We ran Boltzmann equation in r2SCAN on Ca3SiO5 (space group P63mc, No. 186) and found that its r2SCAN BTE coherent share of κ_lat at room temperature is 11.49 %, its ratio of maximum to minimum directional lattice thermal conductivity at room temperature from the Boltzmann transport equation with the r2SCAN functional is 1.01, its lowest principal lattice thermal conductivity at room temperature from the phonon Boltzmann equation with r2SCAN force constants is 3.54 W/(m K), its r2SCAN BTE mode-averaged phonon linewidth normalized by frequency at room temperature is 2.50 % and its Tr(κL)/3 (r2SCAN, T = 300 K) is 3.55 W/(m K).

When orthorhombic MgSiN2 (space group Pna21) is calculated with Boltzmann equation in r2SCAN, the r2SCAN BTE coherent share of κ_lat at room temperature is 0.53 %, the ratio of maximum to minimum directional lattice thermal conductivity at room temperature from the Boltzmann transport equation with the r2SCAN functional is 1.13, the lowest principal lattice thermal conductivity at room temperature from the phonon Boltzmann equation with r2SCAN force constants is 53.65 W/(m K), the r2SCAN BTE mode-averaged phonon linewidth normalized by frequency at room temperature is 0.41 % and the Tr(κL)/3 at room temperature from DFT (r2SCAN) and the Boltzmann transport equation is 58.30 W/(m K). Experiment gives it a thermal conductivity of 23 W/(m K) (ceramic, 300 K).

When Lu2SrO4 (space group Cmcm, No. 63) is calculated with Boltzmann equation in r2SCAN, the r2SCAN BTE coherent share of κ_lat at room temperature is 3.70 %, the ratio of maximum to minimum directional lattice thermal conductivity at room temperature from the Boltzmann transport equation with the r2SCAN functional is 1.96, the lowest principal lattice thermal conductivity at room temperature from the phonon Boltzmann equation with r2SCAN force constants is 6.34 W/(m K), the mode-averaged phonon linewidth normalized by frequency at room temperature with the r2SCAN meta-GGA is 1.9 % and the Tr(κL)/3 at room temperature from DFT (r2SCAN) and the Boltzmann transport equation is 8.91 W/(m K).

We ran Boltzmann equation in r2SCAN+rVV10 on SnCrSe3 (space group R-3, No. 148) and found that its r2SCAN BTE coherent share of κ_lat at room temperature is 2.00 % and its r2SCAN+vdW average phonon linewidth-to-frequency ratio at room temperature is 1.2 %.

We ran Boltzmann equation in r2SCAN on InSc3Se6 (space group R3, No. 146) and found that its r2SCAN BTE coherent share of κ_lat at room temperature is 12.00 %, its ratio of maximum to minimum directional lattice thermal conductivity at room temperature from the Boltzmann transport equation with the r2SCAN functional is 1.30, its lowest principal lattice thermal conductivity at room temperature from the phonon Boltzmann equation with r2SCAN force constants is 1.69 W/(m K), its r2SCAN BTE mode-averaged phonon linewidth normalized by frequency at room temperature is 2.40 % and its Tr(κL)/3 (r2SCAN, T = 300 K) is 1.86 W/(m K).

When Zn2SiTe4 (space group I-42m, No. 121) is calculated with Boltzmann equation in r2SCAN, the r2SCAN BTE coherent share of κ_lat at room temperature is 1.09 %, the ratio of maximum to minimum directional lattice thermal conductivity at room temperature from the Boltzmann transport equation with the r2SCAN functional is 1.48, the lowest principal lattice thermal conductivity at room temperature from the phonon Boltzmann equation with r2SCAN force constants is 4.67 W/(m K), the r2SCAN BTE mode-averaged phonon linewidth normalized by frequency at room temperature is 0.97 % and the Tr(κL)/3 (r2SCAN, T = 300 K) is 5.42 W/(m K).

When RbAgHfTe3 (space group P21/m) is calculated with Boltzmann equation in r2SCAN+rVV10, the r2SCAN BTE coherent share of κ_lat at room temperature is 10.10 %, the ratio of maximum to minimum directional lattice thermal conductivity at room temperature from the Boltzmann transport equation with the r2SCAN functional is 3.44, the lowest principal lattice thermal conductivity at room temperature from the phonon Boltzmann equation with r2SCAN force constants is 0.48 W/(m K), the r2SCAN BTE mode-averaged phonon linewidth normalized by frequency at room temperature is 3.78 %, the Tr(κL)/3 at room temperature from DFT (r2SCAN) and the Boltzmann transport equation is 1.07 W/(m K) and the average lattice thermal conductivity at room temperature for a grain size of 20 nm (r2SCAN+rVV10) is 0.549 W/(m K).

When Al2Ga4O9 (space group P-3c1, No. 165) is calculated with Boltzmann equation in r2SCAN, the r2SCAN BTE coherent share of κ_lat at room temperature is 5.98 %, the ratio of maximum to minimum directional lattice thermal conductivity at room temperature from the Boltzmann transport equation with the r2SCAN functional is 1.32, the lowest principal lattice thermal conductivity at room temperature from the phonon Boltzmann equation with r2SCAN force constants is 11.34 W/(m K), the r2SCAN BTE mode-averaged phonon linewidth normalized by frequency at room temperature is 1.55 % and the Tr(κL)/3 (r2SCAN, T = 300 K) is 12.5 W/(m K).

We ran Boltzmann equation in r2SCAN on AlCuGeS4 (space group I-4, No. 82) and found that its r2SCAN BTE coherent share of κ_lat at room temperature is 0.79 %, its ratio of maximum to minimum directional lattice thermal conductivity at room temperature from the Boltzmann transport equation with the r2SCAN functional is 1.32, its smallest principal value of the lattice thermal conductivity tensor at room temperature calculated with the r²SCAN functional is 8.49 W/(m K), its r2SCAN BTE mode-averaged phonon linewidth normalized by frequency at room temperature is 1.60 % and its Tr(κL)/3 at room temperature from DFT (r2SCAN) and the Boltzmann transport equation is 9.39 W/(m K).

We ran Boltzmann equation in r2SCAN+rVV10 on Al2GeTe (space group I-42d, No. 122) and found that its r2SCAN BTE coherent share of κ_lat at room temperature is 0.66 %, its ratio of maximum to minimum directional lattice thermal conductivity at room temperature from the Boltzmann transport equation with the r2SCAN functional is 1.09, its lowest principal lattice thermal conductivity at room temperature from the phonon Boltzmann equation with r2SCAN force constants is 21.54 W/(m K), its r2SCAN BTE mode-averaged phonon linewidth normalized by frequency at room temperature is 0.72 % and its Tr(κL)/3 at room temperature from DFT (r2SCAN) and the Boltzmann transport equation is 22.77 W/(m K).

When Hf3Sc4O12 (space group P-1, No. 2) is calculated with Boltzmann equation in r2SCAN, the r2SCAN BTE coherent share of κ_lat at room temperature is 26.53 %, the ratio of maximum to minimum directional lattice thermal conductivity at room temperature from the Boltzmann transport equation with the r2SCAN functional is 1.36, the lowest principal lattice thermal conductivity at room temperature from the phonon Boltzmann equation with r2SCAN force constants is 2.46 W/(m K), the r2SCAN BTE mode-averaged phonon linewidth normalized by frequency at room temperature is 3.23 % and the Tr(κL)/3 (r2SCAN, T = 300 K) is 2.87 W/(m K).

When Cu3PTe2S2 (space group Pmn21, No. 31) is calculated with Boltzmann equation in r2SCAN, the r2SCAN BTE coherent share of κ_lat at room temperature is 9.91 % and the mode-averaged phonon linewidth normalized by frequency at room temperature with the r2SCAN meta-GGA is 6.2 %.

We ran Boltzmann equation in r2SCAN on calcite-type AlBO3 and found that its r2SCAN BTE coherent share of κ_lat at room temperature is 1.04 %, its ratio of maximum to minimum directional lattice thermal conductivity at room temperature from the Boltzmann transport equation with the r2SCAN functional is 1.06, its smallest principal value of the lattice thermal conductivity tensor at room temperature calculated with the r²SCAN functional is 42.5 W/(m K), its r2SCAN BTE mode-averaged phonon linewidth normalized by frequency at room temperature is 0.55 % and its Tr(κL)/3 at room temperature from DFT (r2SCAN) and the Boltzmann transport equation is 44.31 W/(m K).

When InBaGeH (space group P3m1, No. 156) is calculated with Boltzmann equation in r2SCAN, the r2SCAN BTE coherent share of κ_lat at room temperature is 1.35 %, the ratio of maximum to minimum directional lattice thermal conductivity at room temperature from the Boltzmann transport equation with the r2SCAN functional is 1.31, the lowest principal lattice thermal conductivity at room temperature from the phonon Boltzmann equation with r2SCAN force constants is 3.85 W/(m K), the r2SCAN BTE mode-averaged phonon linewidth normalized by frequency at room temperature is 1.30 % and the Tr(κL)/3 at room temperature from DFT (r2SCAN) and the Boltzmann transport equation is 4.65 W/(m K).

We ran Boltzmann equation in r2SCAN+rVV10 on LuOF (space group P21/c, No. 14) and found that its r2SCAN BTE coherent share of κ_lat at room temperature is 4.00 %, its r2SCAN+rVV10 anisotropy ratio (max/min) of the lattice thermal conductivity at room temperature is 1.66, its κ_lat along the lowest-conductivity axis (T = 300 K, r2SCAN+rVV10) is 5.84 W/(m K), its r2SCAN+vdW average phonon linewidth-to-frequency ratio at room temperature is 1.8 % and its Tr(κL)/3 at room temperature from DFT (r2SCAN) and the Boltzmann transport equation is 7.93 W/(m K).

When ferroelectric LiTaO3 (space group R3c) is calculated with Boltzmann equation in r2SCAN, the r2SCAN BTE coherent share of κ_lat at room temperature is 6.00 %, the ratio of maximum to minimum directional lattice thermal conductivity at room temperature from the Boltzmann transport equation with the r2SCAN functional is 1.39, the lowest principal lattice thermal conductivity at room temperature from the phonon Boltzmann equation with r2SCAN force constants is 5.95 W/(m K), the r2SCAN BTE mode-averaged phonon linewidth normalized by frequency at room temperature is 2.60 % and the Tr(κL)/3 (r2SCAN, T = 300 K) is 6.7 W/(m K). In the lab, it shows a thermal conductivity of 4.2 W/(m K) (single crystal).

When GaHf2N (space group P63/mmc, No. 194) is calculated with Boltzmann equation in r2SCAN+rVV10, the r2SCAN BTE coherent share of κ_lat at room temperature is 0.70 % and the r2SCAN BTE mode-averaged phonon linewidth normalized by frequency at room temperature is 1.02 %.

We ran Boltzmann equation in r2SCAN on wurtz-stannite MgCu2SiS4 and found that its r2SCAN BTE coherent share of κ_lat at room temperature is 3.72 %, its ratio of maximum to minimum directional lattice thermal conductivity at room temperature from the Boltzmann transport equation with the r2SCAN functional is 1.28, its lowest principal lattice thermal conductivity at room temperature from the phonon Boltzmann equation with r2SCAN force constants is 4.15 W/(m K), its r2SCAN BTE mode-averaged phonon linewidth normalized by frequency at room temperature is 2.71 % and its Tr(κL)/3 (r2SCAN, T = 300 K) is 4.8 W/(m K).

We ran Boltzmann equation in r2SCAN on RuBa2O5 (space group I4mm, No. 107) and found that its r2SCAN BTE coherent share of κ_lat at room temperature is 8.39 %, its ratio of maximum to minimum directional lattice thermal conductivity at room temperature from the Boltzmann transport equation with the r2SCAN functional is 1.22, its lowest principal lattice thermal conductivity at room temperature from the phonon Boltzmann equation with r2SCAN force constants is 1.79 W/(m K), its r2SCAN BTE mode-averaged phonon linewidth normalized by frequency at room temperature is 3.50 % and its Tr(κL)/3 (r2SCAN, T = 300 K) is 1.91 W/(m K).

When CoY3O6 (space group Cmc21, No. 36) is calculated with Boltzmann equation in r2SCAN, the r2SCAN BTE coherent share of κ_lat at room temperature is 12.75 % and the mode-averaged phonon linewidth normalized by frequency at room temperature with the r2SCAN meta-GGA is 2.6 %.

When Al5AgTe8 (space group P-42m, No. 111) is calculated with Boltzmann equation in r2SCAN+rVV10, the r2SCAN BTE coherent share of κ_lat at room temperature is 3.63 %, the ratio of maximum to minimum directional lattice thermal conductivity at room temperature from the Boltzmann transport equation with the r2SCAN functional is 3.21, the lowest principal lattice thermal conductivity at room temperature from the phonon Boltzmann equation with r2SCAN force constants is 1.10 W/(m K), the r2SCAN BTE mode-averaged phonon linewidth normalized by frequency at room temperature is 1.15 % and the Tr(κL)/3 at room temperature from DFT (r2SCAN) and the Boltzmann transport equation is 2.71 W/(m K).

When BaAl2O(BO3)2 (space group R32) is calculated with Boltzmann equation in r2SCAN, the r2SCAN BTE coherent share of κ_lat at room temperature is 35.57 %, the ratio of maximum to minimum directional lattice thermal conductivity at room temperature from the Boltzmann transport equation with the r2SCAN functional is 1.83, the lowest principal lattice thermal conductivity at room temperature from the phonon Boltzmann equation with r2SCAN force constants is 0.92 W/(m K), the mode-averaged phonon linewidth normalized by frequency at room temperature with the r2SCAN meta-GGA is 8.0 % and the Tr(κL)/3 at room temperature from DFT (r2SCAN) and the Boltzmann transport equation is 1.43 W/(m K).

When Zn2CdO3 (space group Cc, No. 9) is calculated with Boltzmann equation in r2SCAN+rVV10, the r2SCAN BTE coherent share of κ_lat at room temperature is 2.48 %, the ratio of maximum to minimum directional lattice thermal conductivity at room temperature from the Boltzmann transport equation with the r2SCAN functional is 1.20, the lowest principal lattice thermal conductivity at room temperature from the phonon Boltzmann equation with r2SCAN force constants is 8.23 W/(m K), the r2SCAN BTE mode-averaged phonon linewidth normalized by frequency at room temperature is 1.07 % and the Tr(κL)/3 at room temperature from DFT (r2SCAN) and the Boltzmann transport equation is 9.16 W/(m K).

We ran Boltzmann equation in r2SCAN+rVV10 on Bi8Te3 (space group R-3m, No. 166) (remark: relaxed again to a volume 9% larger than its try's) and found that its r2SCAN BTE coherent share of κ_lat at room temperature is 8.45 % and its r2SCAN+vdW average phonon linewidth-to-frequency ratio at room temperature is 1.5 %.

When B2AsP (space group I-42d, No. 122) is calculated with Boltzmann equation in r2SCAN+rVV10, the r2SCAN BTE coherent share of κ_lat at room temperature is 0.09 %, the ratio of maximum to minimum directional lattice thermal conductivity at room temperature from the Boltzmann transport equation with the r2SCAN functional is 1.00, the lowest principal lattice thermal conductivity at room temperature from the phonon Boltzmann equation with r2SCAN force constants is 268.31 W/(m K), the r2SCAN BTE mode-averaged phonon linewidth normalized by frequency at room temperature is 0.11 % and the Tr(κL)/3 at room temperature from DFT (r2SCAN) and the Boltzmann transport equation is 268.73 W/(m K).

When In2Zn3Te6 (space group R3, No. 146) is calculated with Boltzmann equation in r2SCAN, the r2SCAN BTE coherent share of κ_lat at room temperature is 2.32 %, the ratio of maximum to minimum directional lattice thermal conductivity at room temperature from the Boltzmann transport equation with the r2SCAN functional is 1.01, the lowest principal lattice thermal conductivity at room temperature from the phonon Boltzmann equation with r2SCAN force constants is 3.02 W/(m K), the r2SCAN BTE mode-averaged phonon linewidth normalized by frequency at room temperature is 1.52 % and the Tr(κL)/3 (r2SCAN, T = 300 K) is 3.03 W/(m K).

When ScTeS (space group Cmcm, No. 63) is calculated with Boltzmann equation in r2SCAN+rVV10, the r2SCAN BTE coherent share of κ_lat at room temperature is 1.18 % and the r2SCAN+vdW average phonon linewidth-to-frequency ratio at room temperature is 1.2 %.

When SnMgP2 (space group I-42d, No. 122) is calculated with Boltzmann equation in r2SCAN, the r2SCAN BTE coherent share of κ_lat at room temperature is 0.66 %, the ratio of maximum to minimum directional lattice thermal conductivity at room temperature from the Boltzmann transport equation with the r2SCAN functional is 1.16, the lowest principal lattice thermal conductivity at room temperature from the phonon Boltzmann equation with r2SCAN force constants is 18.48 W/(m K), the r2SCAN BTE mode-averaged phonon linewidth normalized by frequency at room temperature is 0.72 % and the Tr(κL)/3 (r2SCAN, T = 300 K) is 19.5 W/(m K).

When Al2Si2O7 (space group C2/c, No. 15) is calculated with Boltzmann equation in r2SCAN, the r2SCAN BTE coherent share of κ_lat at room temperature is 2.49 %, the ratio of maximum to minimum directional lattice thermal conductivity at room temperature from the Boltzmann transport equation with the r2SCAN functional is 1.20, the lowest principal lattice thermal conductivity at room temperature from the phonon Boltzmann equation with r2SCAN force constants is 20.09 W/(m K), the mode-averaged phonon linewidth normalized by frequency at room temperature with the r2SCAN meta-GGA is 0.7 % and the Tr(κL)/3 (r2SCAN, T = 300 K) is 21.81 W/(m K).

When Sn2La2O7 (space group Fd-3m, No. 227) is calculated with Boltzmann equation in r2SCAN, the r2SCAN BTE coherent share of κ_lat at room temperature is 6.00 %, the ratio of maximum to minimum directional lattice thermal conductivity at room temperature from the Boltzmann transport equation with the r2SCAN functional is 1.00, the lowest principal lattice thermal conductivity at room temperature from the phonon Boltzmann equation with r2SCAN force constants is 7.15 W/(m K), the mode-averaged phonon linewidth normalized by frequency at room temperature with the r2SCAN meta-GGA is 2.1 % and the Tr(κL)/3 (r2SCAN, T = 300 K) is 7.15 W/(m K).

We ran Boltzmann equation in r2SCAN on MgBeSi2P4 (space group I-4) and found that its r2SCAN BTE coherent share of κ_lat at room temperature is 0.25 %, its ratio of maximum to minimum directional lattice thermal conductivity at room temperature from the Boltzmann transport equation with the r2SCAN functional is 1.03, its lowest principal lattice thermal conductivity at room temperature from the phonon Boltzmann equation with r2SCAN force constants is 35.93 W/(m K), its r2SCAN BTE mode-averaged phonon linewidth normalized by frequency at room temperature is 0.41 % and its Tr(κL)/3 at room temperature from DFT (r2SCAN) and the Boltzmann transport equation is 36.34 W/(m K).

We ran Boltzmann equation in r2SCAN on spinel ZnIn2O4 (space group Fd-3m) and found that its r2SCAN BTE coherent share of κ_lat at room temperature is 2.38 %, its ratio of maximum to minimum directional lattice thermal conductivity at room temperature from the Boltzmann transport equation with the r2SCAN functional is 1.00, its lowest principal lattice thermal conductivity at room temperature from the phonon Boltzmann equation with r2SCAN force constants is 18.20 W/(m K), its r2SCAN BTE mode-averaged phonon linewidth normalized by frequency at room temperature is 1.50 % and its Tr(κL)/3 at room temperature from DFT (r2SCAN) and the Boltzmann transport equation is 18.20 W/(m K).